PBEsol on r²SCAN+rVV10 geometries run on isolated slab with 6 metal-atom layers built from bulk P21/c Hf0.5Zr0.5O2 in the (001) orientation, 2×1 lateral cell, Hf and Zr alternating plane by plane, bare surfaces, 2 Lu on Hf sites and 1 O vacancy per 53 Å² cell, dopants at the outermost cation layer, face with the lower vacuum level before doping (remark: the same calculation in r2SCAN+rVV10 missed its lab check) finished: Lu segregation energy from the middle of the slab, negative values favourable = -0.604 eV per Lu
one-shot HSE06 on r²SCAN+rVV10 orbitals and geometries run on isolated slab with 6 metal-atom layers built from bulk P21/c HfO2 in the (001) orientation, 2×1 supercell, non-passivated, 2 Lu_Hf and 1 V_O in each 53 Å² cell, dopants placed in the outermost cation layer (remark: the same calculation in r2SCAN+rVV10 missed its lab check) finished: Lu segregation energy from the middle of the slab, negative values favourable = -0.745 eV per Lu